The (P_C–V_Si) defect complex in 4H-carborundum (P63mc) (on the hexagonal site of Si and the quasi-cubic site of C, net spin 1 μB at charge 0 and 0 μB at charge -1) was studied in DD-r2SCAN (remark: the same atoms are lower as another defect; the spin is unsure; it has rearranged away from the named sites), where its acceptor level (1−/0) above Ev equals 3.25 eV and its acceptor level (1−/0) below Ec equals 0.25 eV.

Re_Hf in monoclinic hafnium(IV) oxide (net spin 1 μB at charge +2 and 2 μB at charge +1) was studied in r2SCAN meta-GGA (remark: this method missed its lab check), where its double donor level (1+/2+) above Ev equals 1.29 eV and its double donor level (1+/2+) below Ec equals 3.29 eV.

The (V_N–V_Si) defect complex in β-trisilicon tetranitride (P63/m) (on the N site with 3 Si neighbours at a mean 1.74 Å, net spin 0 μB at charge -1 and 1 μB at charge -2, in a metastable form at charge -2) was studied in HISS (remark: one charge is never the lowest (negative U); this method missed its lab check), where its double acceptor level (2−/1−) above Ev equals 3.07 eV and its double acceptor level (2−/1−) below Ec equals 3.55 eV.